compound & symmetry & functional & remark & result \\
\hline
monoclinic Mn1 Sb1 Te3 Tl1 & #11 & r²SCAN & - & mean atomic spin moment of manganese including its induced spin density 4.82 μB \\
VOF & Pnma & r2SCAN+U & - & mean atomic spin moment of vanadium including its induced spin density 2 μB \\
hexagonal As2 Fe1 Ta6 & #189 & r²SCAN & With all its spins parallel, the crystal lies 0.99 meV per spin above this order in r2SCAN, which is far less than in the model. So its spins don't follow the model, and none of these values can be relied on & mean atomic spin moment of iron including its induced spin density 0.32 μB \\
Ba2Mn2OSe2F2 & I4/mmm & r²SCAN & - & mean atomic spin moment of manganese including its induced spin density 5 μB \\